C15 ZrFe2 in Fd-3m, -0.5% biaxial strain in the (001) plane; DFT-r2SCAN; magnetic moment per atom 1.1 Bohr magnetons per atom; vs experimental value: unstrained ZrFe2 (cubic Laves, Fd-3m): saturation moment per atom 1.04 μB (polycrystal, 4.2 K, saturation magnetization)
Sr2UCu2S5 in #12, +3% [001]/[010] shear strain; optPBE-vdW; magnetic moment per atom 0.2 Bohr magnetons per atom
CaIrO3-type MnGeO3; DFT-HSE06 (remark: not the ground state); magnetic moment per atom 1.0 Bohr magnetons per atom
MnCu3Te2Se2 in Cmm2; vdW-DF-cx; magnetic moment per atom 0.3 Bohr magnetons per atom
Ag3Mn3VS8 in #166, at the lattice parameters of Ag3Mn3VSe8; DFT-PBEsol; magnetic moment per atom 0.9 Bohr magnetons per atom
NbMoRuCo in #216; WC; magnetic moment per atom 0.3 Bohr magnetons per atom
FeIr8 in I4/mmm, +1% biaxial strain in the (001) plane; DFT-HSE06; magnetic moment per atom 0.2 Bohr magnetons per atom
HfTi2Cr2N5 in R3m, +2.4% biaxial strain in the (0001) plane, other dimensions held; r²SCAN+rVV10; magnetic moment per atom 0.5 Bohr magnetons per atom